Simulation summary

r2SCANh, of the electrons alone, at long wavelengths gives AgHoS2 (#96) a birefringence of 0.079 and a refractive index of 2.483.
r2SCANh, of the electrons alone, at long wavelengths gives Ti2SnO6 (Pnnm) a birefringence of 0.217 and a refractive index of 2.310.
r2SCAN, of the electrons alone, at long wavelengths predicts that SnCdK2O4 (#5) has a birefringence of 0.048 and a refractive index of 1.816.
HSE06, on the structure from r2SCAN, of the electrons alone, at long wavelengths predicts that Gd3ScO6 (Cmc21) has a birefringence of 0.046 and a refractive index of 1.991.